First-principles data

crystal	case	method	remark	result
wz-AlN:Zn,Ti with 16.7% Zn and 16.7% Ti as percentages of all cation sites	(0001) film at +2% biaxial strain, one quasi-random Al32Zn8Ti8N48 cell, single domain	LDA	not checked against measurements	e33 piezoelectric coefficient 2.54 C/m2; e31 piezoelectric coefficient -0.50 C/m2; e15 piezoelectric coefficient -0.16 C/m2; piezoelectric stress constant e31,f of a clamped thin film -1.93 C/m2
B solute atom in the Σ9 (221)/[1-10] symmetric tilt GB of face-centred cubic Cu	one solute atom per 0.77 nm²	r2SCAN	only its sign was checked against measurements	Rice-Wang ΔW_sep per solute, no solute migration to a better surface site after cleavage (< 0 embrittling) 0.70 eV; work of separation with solute minus that without, per area (solute not moved to another surface site after cleavage) 0.15 J/m^2
the reaction cyclo[CH(SiH2)CHCHCHCH]* → (Cp)* + SiH2* on Si-terminated NbSi2(10-12)	-	rev-vdW-DF2	this method missed its lab check	reaction barrier measured from the adsorbed reactant 0.91 eV
gaseous TaOI2	name: diiodooxotantalum	ωB97X-D3(BJ)	-	harmonic normal-mode frequency no. 1 of 6 counted from the lowest 40 cm^-1; harmonic normal-mode frequency no. 2 of 6 counted from the lowest 52 cm^-1; harmonic normal-mode frequency no. 3 of 6 counted from the lowest 174 cm^-1; harmonic normal-mode frequency no. 4 of 6 counted from the lowest 196 cm^-1; harmonic normal-mode frequency no. 5 of 6 counted from the lowest 277 cm^-1; harmonic normal-mode frequency no. 6 of 6 counted from the lowest 1042 cm^-1